Calculated properties

MnIr4 in I4/m / SevenNet-l3i5 (machine-learned potential) (remark: not the ground state) / shear modulus (Hill average): 123.5 GPa / Young's modulus (Hill average): 326.7 GPa / elastic constant C11: 437.5 GPa / elastic constant C12: 224.7 GPa / elastic constant C13: 267.3 GPa / elastic constant C33: 376.9 GPa
SnTaO3 in C2 / GGA-PBEsol / shear modulus (Hill average): 32.84 GPa / Young's modulus (Hill average): 84.38 GPa / Poisson's ratio (Hill average): 0.285 / longitudinal speed of sound in a polycrystal: 3.973 km/s / transverse speed of sound in a polycrystal: 2.180 km/s / elastic Debye temperature: 283.0 K
Na2LaSbS4 in P2/m / HSE06 hybrid DFT / shear modulus (Hill average): 25.78 GPa / Young's modulus (Hill average): 64.53 GPa / Poisson's ratio (Hill average): 0.251 / longitudinal speed of sound in a polycrystal: 4.562 km/s / transverse speed of sound in a polycrystal: 2.629 km/s / elastic Debye temperature: 300.5 K
Hf6Si2P in P-62m / PET-OMat-S (machine-learned potential) / shear modulus (Hill average): 70.35 GPa / Young's modulus (Hill average): 181.1 GPa / elastic constant C11: 230.9 GPa / elastic constant C12: 88.96 GPa / elastic constant C13: 110.7 GPa / elastic constant C33: 193.5 GPa